Calculated properties

When a free-standing (110) film of 6 cation layers cut from rutile (P42/mnm) TiO2 (bare) is calculated with one-shot HSE06 on r2SCAN+rVV10 orbitals and geometries (remark: not checked against measurements; one-shot gaps come out too wide in this compound; the k-mesh can miss a band edge), the χ (mean of both faces) is 4.34 eV and the calculated bandgap (counting any surface states) is 3.97 eV.

When a free-standing (001) film of 6 cation layers cut from polar orthorhombic (Pca21) HfO2 (polar axis c, with 4 H2O taken up on each face and 1 × (H⁺ taken off on the positive face and H⁺ added on the negative face) per 26 Å² cell) is calculated with r2SCAN+rVV10 (remark: not checked against measurements; some molecules are loosely bound and turn easily; sensitive to the arrangement of H; the k-mesh can miss a band edge), the bulk-based EA of the positively polarized surface is 1.61 eV and the electron affinity E_vac − EC (bulk EC, surface with negative bound polarization charge) is 1.66 eV.

We ran r2SCAN+rVV10 on a free-standing (110) film of 4 cation layers cut from rutile (P42/mnm) GeO2 (2×1 cell, with 1 NH3 taken up on each face per 36 Å² cell) (remark: not checked against measurements; sensitive to the arrangement of H; the k-mesh can miss a band edge) and found that its χ (bulk CBM, two-surface average) is 3.42 eV.

We ran one-shot HSE06 on r2SCAN+rVV10 orbitals and geometries on a free-standing (010) film of 6 cation layers cut from monoclinic (P21/c) ZrO2 (with 1 × (3 O replaced by 2 N) on each face per 27 Å² cell) (remark: not checked against measurements; the k-mesh can miss a band edge) and found that its χ (bulk CBM, two-surface average) is 3.50 eV.

We ran r2SCAN+rVV10 on a Pca2_1 Hf0.5Zr0.5O2 (110) slab in vacuum (8 cation layers) (polar axis c, Hf and Zr in alternate planes, in-plane lattice relaxed, with areas as cut, bare) (remark: not checked against measurements; the k-mesh can miss a band edge) and found that its χ (bulk CBM, two-surface average) is 1.65 eV.

We ran r2SCAN+rVV10 on an isolated ZnO(11-20) slab of 10 cation planes built from the P6_3mc wurtzite phase (adsorbate density 4 H2O/29 Å² on each face) (remark: not checked against measurements; some molecules are loosely bound and turn easily; sensitive to the arrangement of H; the k-mesh can miss a band edge) and found that its χ (bulk CBM, two-surface average) is 5.20 eV.